Calculated properties

h-BN, Si_{B}-V_{N}, at the measured lattice, charge +1, spin 1/2, about C2 symmetry, nucleus: B with 3 N at 1.44 to 1.47 Å, 2.45 Å from the atom with the most spin, mean of 2 alike | PBEsol on HSE06 geometries | ¹¹B isotropic HFCC 5.34 MHz | A_dip(¹¹B) (A∥ = A_iso + 2A_dip) 0.94 MHz | ¹¹B quadrupolar coupling constant CQ 3.35 MHz | ∫(ρ↑ − ρ↓) dV over the atom's Voronoi cell 0.006 electrons